Simulation summary

WC gives Na substituting for Ti in C15 TiCo2 in Fd-3m (1 in 8) (remark: doubtful: it includes the strain energy of another functional's geometry) an energy of substitution of 3.15 eV.

vdW-DF2 gives Zn substituting for Cd in Ag2CdSnSe4 in Pm (1 in 4) (remark: doubtful: it includes the strain energy of another functional's geometry) an energy of substitution of -0.28 eV.

r²SCAN predicts that Ge substituting for Al (site 2 of 2) in InAlSb2 in R3m (1 in 8) has an energy of substitution of 1.27 eV.

GGA-PBEsol predicts that the point defect Ga_{Au} in orthorhombic AuAg2 in Fddd, #70 (1 out of 8) (remark: doubtful) has an energy of substitution of -0.22 eV.

PET-OMat-S (machine-learned potential) gives the point defect Ti_{Ir} in A15 Cr3Ir (1 out of 8) an energy of substitution of 0.81 eV.

vdW-DF2 predicts that In substituting for Sn (site 2 of 2) in SrCa3Sn4O12 in Pm (1 in 8) (remark: doubtful: it includes the strain energy of another functional's geometry) has an energy of substitution of 1.88 eV.

r²SCAN gives the point defect Ge_{Ti} in D019 Ti3In in P6_3/mmc, #194 (1 out of 18) an energy of substitution of -0.24 eV.

HSE predicts that P substituting for N in Hf6NO in P-31c (1 in 4) (remark: doubtful: it includes the strain energy of another functional's geometry) has an energy of substitution of 2.23 eV.

BLYP predicts that the point defect Au_{Cu} (6-fold site) in trigonal Ni4Cu3In3 in P-3m1, #164 (1 out of 9) (remark: doubtful: it includes the strain energy of another functional's geometry) has an energy of substitution of -0.01 eV.

OFR2 gives Ge substituting for C (site 2 of 2) in Ti4C3O in Cmmm (1 in 12) (remark: doubtful: it includes the strain energy of another functional's geometry) an energy of substitution of 3.92 eV.

revTPSS gives the point defect Ge_{Si} in monoclinic MgSnSi2O7 in C2, #5 (1 out of 6) (remark: doubtful: it includes the strain energy of another functional's geometry) an energy of substitution of 3.77 eV.

HSE predicts that the point defect Ge_{Pd} in palladium (Pd) (1 out of 27) (remark: doubtful: it includes the strain energy of another functional's geometry) has an energy of substitution of -2.48 eV.

r2SCAN+D4+SOC gives the point defect Te_{S} (site 3 of 3) in orthorhombic Cu3SbS4 in Pmn2_1, #31 (1 out of 16) (remark: doubtful: it includes the strain energy of another functional's geometry) an energy of substitution of 0.93 eV.

HSE gives the point defect Br_{Se} (site 2 of 5) in trigonal Cd4Zn2Se5Te in P3m1, #156 (1 out of 15) an energy of substitution of 1.06 eV.

r²SCAN gives the point defect As_{Se} in orthorhombic LiH2SeI in Pmma, #51 (1 out of 8) an energy of substitution of 1.41 eV.

r²SCAN gives the point defect Se_{Cl} (next to 5 Ag and 1 Na) in tetragonal NaAg2Cl3 in I4/mmm, #139 (1 out of 15) an energy of substitution of 1.80 eV.